compound & case & method & remark & shortest bond length F-Al [Å] & longest bond length F-Al [Å] \\
\hline
amorphous Al2O3 with 7.2 F per nm² & surface F atom (bonded to 2 Al; level with the adsorbate-free surface's top heavy atom) beside reacted SiHCl3 (split into Cl2HSi (on O) and Cl (on Al)), coverage 0.90 per nm² & r²SCAN+rVV10 & one small patch, and a learned potential made the glass; the surface is metastable, as it has a lower form; other products may be lower & 1.80 & 1.81 \\